At the r2SCAN level, triclinic FeGeSi₃₀ [P1] shows a mean Bader basin volume V_Bader of Fe of 17.6 Å3, a mean Bader basin volume V_Bader of Ge of 23.1 Å3 and a mean Bader basin volume V_Bader of Si of 20.0 Å3. According to r2SCAN+rVV10, rock-salt LaAs [Fm3̄m] has a mean Bader basin volume V_Bader of La of 23.0 Å3 and a mean Bader basin volume V_Bader of As of 35.9 Å3.